First-principles data

When interstitial As at the Σ5 (210)[001] symmetric tilt grain boundary in diamond-cubic Si (charge 0, one solute atom per 0.99 nm²) is calculated with HSE06 (remark: not checked against measurements), the segregation energy at the most stable site, relative to an interstitial site in bulk Si (negative = favorable segregation) is -1.78 eV.